Calculated properties

LDA gives La2GaAlO6 [C2/m] (-0.5% biaxial strain in the (001) plane) (remark: doubtful) a hole effective mass (harmonic mean over directions) of 1.193 mₑ.

PBE predicts that YSc3Al4N8 [R-3m, No. 166] has an effective mass of electrons of 0.36 mₑ.

PBEsol predicts that BaPb2Sn3O9 [P4/mmm] (+1.5% uniaxial strain along [110]) (remark: doubtful) has a hole effective mass (harmonic mean over directions) of 1.387 mₑ.

PBEsol predicts that Mg2CdZnO4 [P3m1, No. 156] has a K0 of 120 GPa.

mBJ gives Hg4SSeTe2 [Pm, No. 6] (pressurized to 1.5 GPa) a calculated VBM–CBM gap of 0.00 eV.

MACE-MPA-0 (machine-learned potential) predicts that Li4ZrO4 [Cmcm] has a mean atomic volume of 11.2 Å^3/atom.

RPBE gives PbTaGe2 [Pmm2, No. 25] a formation enthalpy of 0.64 eV atom⁻¹.

r2SCAN gives IrAgCu [P3m1, No. 156] a mean density of states in a window of roughly ±0.2 eV centred on EF of 0.699 states/eV per atom.

PBE+D3(BJ) predicts that WMoS4 [P-3m1] (+1% biaxial strain in the (0001) plane) has a lattice parameter along the a axis of 3.183 Å, a cell length c of 24.15 Å, a crystal density of 6.393 g/cc, a mean nearest-neighbor separation of 2.410 Å, a d_min(W–first shell) of 2.414 Å and a distance from tungsten to the furthest atom in its first coordination sphere of 2.414 Å.

PBEsol gives TaNb [Cmmm, No. 65] (strained +1.5% in shear between [010] and [001]) a mean nearest-neighbor separation of 2.835 Å, a d_min(Ta–first shell) of 2.835 Å and a distance from tantalum to the furthest atom in its first coordination sphere of 2.841 Å.

MACE-MPA-0 (machine-learned potential) gives Ti2CO6 [C222, No. 21] a formation enthalpy of -2.44 eV atom⁻¹.

PBE+D2 gives Mo3VSe8 [Pmm2, No. 25] a mean density of states in a window of roughly ±0.4 eV centred on EF of 0.284 states/eV per atom.